Computed values

1. iron nickel boride FeNiB, (010)-oriented slab, thickness ≈ 8 Å, indexed as {100} in the underlying tetragonal cell: DFT (r2SCAN) calculated band gap 0.00 eV
2. HfTe$_2$ (hafnium ditelluride) (space group P$\bar{3}$m1): DFT (LDA) calculated band gap 0.00 eV